Be₄NiO₅ (beryllium nickel oxide) [Pmn2₁, No. 31] by r2SCAN → formation enthalpy -2.55 eV/atom
ZnGeSiO₅ [P2/c, No. 13] by r2SCAN → formation enthalpy -2.17 eV/atom